According to r²SCAN+rVV10, the reaction Ta-O + NH3 → Ta-NH2 + H-O of one molecule with one Ta-O bond in a-Ta2O5 (at one Ta–O–Ta linkage of 153°, 1.92 Å breaking bond selected for a low-energy final state, target Ta bonded to 5 O, leaving O to 2 Ta) (remark: a learned potential made the glass; other bonds change too; the attacked bond doesn't fully break) has a ZPE-corrected minus uncorrected reaction energy (both measured from the free gas and the empty glass) of 0.12 eV. According to HSE06 (relaxed in HSE06), O interstitial in an amorphous In-Zn mixed oxide (In:Zn = 1:3 by moles of metal) (averaged over sites, Fermi level at E_C, chemical potential from ½O2) (remark: a learned potential made the glass; not checked against measurements, and a related check on crystals missed) has a formation energy in charge state 0 of 0.82 eV, a formation energy in charge state -1 of 0.71 eV and a formation energy in charge state -2 of -0.28 eV. At the r²SCAN+rVV10 level, the etch step (*O)2SiF2 + CH3F(g) → (*O)SiF3 + *OCH3 (CH3F breaking the Si-O back bond; once the site has reacted with 1 HF) on OH-terminated SiO2(101) (α-cristobalite, single silanols, 4.9 OH nm⁻²) (1.63 nm² surface cell) shows a change Δp in the outward component of the cell's electric dipole moment from the starting surface to the final state with products adsorbed of 0.32 e Å. At the r²SCAN with HSE06 band edges + a polaron self-interaction correction level, Sb on S's site in zinc-blende CdS in F-43m (with the pure elements as reservoirs) (remark: not checked against measurements) shows a formation energy with the Fermi level at midgap of 2.85 eV and an energetically most favorable charge state, Fermi level halfway between VBM and CBM of 0.00 e. At the r²SCAN+rVV10 level, the reaction Si-O + NH3 → Si-NH2 + H-O of one molecule with one Si-O bond in amorphous Si2N2O (at one 1.61 Å bond picked as typical, with the attacked Si bonded to 1 O and 3 N, and the leaving O to 2 Si at an angle of 163° to the bond, before the molecule comes) (remark: a learned potential made the glass) shows a net Bader charge of the silicon atom under attack of 3.12 e and a partial charge (Bader) on the leaving O of -1.64 e. According to CCSD(T)//ωB97X-D3(BJ), dissociative electron attachment to gas-phase PO2Cl yielding PO2⁻ + Cl (remark: not checked against measurements) has a minimum energy thermochemically required for the reaction at 0 K of 0.03 eV. At the a collision-limit estimate on CCSD(T)//PBE0-D3(BJ) level, the gas-phase reaction MnCp(CO)2(OH2) → MnCp(CO)2 + H2O (remark: not checked against measurements; a ground state's spin is unsure; a large T1 diagnostic) shows a log10 of the upper-bound first-order rate constant (s⁻¹) in the high-pressure limit at 200 °C of 9.6, a log10 of the upper-bound first-order rate constant (s⁻¹) in the high-pressure limit at 300 °C of 11.1 and a log10 of the upper-bound first-order rate constant (s⁻¹) in the high-pressure limit at 400 °C of 12.2. At the ωB97M-V//ωB97X-D3(BJ) level, the dissociative attachment process e + AsHI → H⁻ + AsI in the gas phase (remark: not checked against measurements) shows a minimum energy thermochemically required for the reaction at 0 K of 1.99 eV. According to rev-vdW-DF2, atomic fluorine occupying a subsurface interstice of aluminum/scandium-terminated Al3Sc(111) (1.1 F nm⁻², minimum-energy site for 2.15 Å ≤ depth ≤ 4.3 Å) has a vibrational wavenumber of F in the frozen host (lowest of its three modes) of 189 cm⁻¹, a second lowest of the three F normal-mode frequencies in a rigid host of 244 cm⁻¹ and a largest of the three fluorine vibration frequencies in the rigid-lattice approximation of 282 cm⁻¹. According to ωB97M-V/SMD//B3LYP-D4, the third transition state in the aqueous cleavage of the Si-O bond of Si(OSiH3)3-OH (a cluster model of SiO2) by two HF (3 further explicit waters, etchant at 1 mol/L, its parts already together, associative path; at this point: Si-O breaks) has a Wiberg bond order between the central Si and the leaving O of 0.21, a net atomic charge of the silicon centre from intrinsic atomic orbitals of 1.95 e and an IAO partial charge of the leaving oxygen atom of -0.74 e. According to transition-state theory on r²SCAN-D4//PBE0-D3(BJ), the gas-phase reaction SiMe3(NMe2) + NH3 → SiMe3(NH2) + HNMe2 (remark: not checked against measurements; the barrier from the reactants' complex may be much higher) has a log10 of the pseudo-first-order rate coefficient (s⁻¹) at 200 °C under 100 Pa of the co-reactant of -12.3, a log10 of the pseudo-first-order rate coefficient (s⁻¹) at 300 °C under 100 Pa of the co-reactant of -9.9 and a log10 of the pseudo-first-order rate coefficient (s⁻¹) at 400 °C under 100 Pa of the co-reactant of -8.1. At the hybrid DFT (HSE06) level, the complex formed by N at the C position and a vacant C site (N_C–Va_C) in 4H-silicon carbide (4H polytype, charge 0, spin 1/2, on the hexagonal site of C and the quasi-cubic site of C, about Cs symmetry, nucleus: C with 4 Si at 1.87 to 2.01 Å, 3.43 Å from the atom with the most spin, mean of 2 alike) shows an A_iso(¹³C) of 35.7 MHz, an anisotropic ¹³C HFC A_aniso (A∥ = A_iso + 2A_aniso) of 4.49 MHz, a net unpaired spin inside the atomic Voronoi polyhedron of 0.047 electrons, a s contribution to the site's PAW-sphere spin magnetisation of 0.005 electrons and a net p-electron spin within the atom's projector augmented-wave sphere of 0.025 electrons. According to r²SCAN+rVV10, w-AlN:Sc with Sc at 8.33% of cation sites ((0001) layer under equibiaxial strain of +1%, one Al44Sc4N48 special quasi-random cell, domain-wall-free polarity inversion through the h-BN-like layered structure) (remark: this method missed its lab check; real films switch at far lower fields) has an intrinsic E_c from the steepest slope of the path (forward) of 30.5 MV/cm and an intrinsic coercive field from the maximum slope of the switching path, backward of 30.5 MV/cm. According to LAK on r²SCAN geometries, a Zn atom (bonded to 4 O; 3.67 Å from the defect) at interstitial H (charge -1; as a hydroxyl; nearest metals Zn at 2.4 Å, Zn at 2.4 Å, Zn at 2.6 Å, Zn at 2.6 Å and Zn at 3.3 Å) in amorphous gallium-zinc oxide (1:5 Ga:Zn) (remark: such values missed their lab check; a learned potential made the glass; it may ionize in a larger cell; metals trap two of the electrons, and in HSE06 such forms are almost never as stable as charge +1; includes a lasting rearrangement of the glass) has a ⁶⁷Zn quadrupole coupling constant (C_Q) of -23.9 MHz. At the RPBE level, Zr on a lattice site (Zr_Co) in hcp cobalt in P6_3/mmc, #194 (remark: this method missed its lab check) shows a lowest principal elastic dipole moment (positive sign: defect expands the lattice) of 11.5 eV, an intermediate eigenvalue of the elastic dipole tensor (positive for lattice expansion) of 11.5 eV and a P_1 (elastic dipole principal values ordered P_1 ≥ P_2 ≥ P_3, positive for dilatation of the crystal) of 13.1 eV. According to transition-state theory on optB88-vdW//r²SCAN+rVV10, the reaction MoCl5 → MoCl4* + Cl* at a full inhibitor layer of phenol (bound by phenol + OH* → C6H5O* + H2O; 3.6 per nm²), less one molecule per cell, on amorphous Al2O3 film surface with an areal OH density of 7.2/nm² (1.11 nm² periodic slab, gas held at 10 Pa) (remark: not checked against measurements; from a constrained structure, not a true saddle; one patch of a glass that a learned potential made; the slab has a lower form; with estimated vibrations) has a log10 of the surface reaction rate constant relative to the adsorbed state, k in s⁻¹, T = 400 °C of 1.2.